DFT results

Q: What does RPBE on r2SCAN geometries give for Sn solute in tantalum nitride (TaN) (#189) (chemical-potential range limited by precipitation of the pure elements or by vacancies forming spontaneously, without other compounds as competing phases) (remark: the same calculation in r2SCAN missed its lab check; may not be converged with the cell's size; this route is in doubt)?
A: The equilibrium activation energy for diffusion by the Ta vacancy mechanism, relative to its most stable site (Ta-rich limit) is 6.73 eV and the activation energy for Ta-vacancy-mediated diffusion at equilibrium under N-rich conditions, referenced to the most stable site is 4.76 eV.

Q: What does DFT-r2SCAN give for dissolved Fe in Ta2C (P-3m1) (rich limits set by the pure elements or spontaneous vacancies, ignoring other compounds) (remark: this method missed its lab check)?
A: The equilibrium activation energy for diffusion by the Ta vacancy mechanism, relative to its most stable site (Ta-rich limit) is 8.09 eV and the activation energy for Ta-vacancy-mediated diffusion at equilibrium under C-rich conditions, referenced to the most stable site is 7.00 eV.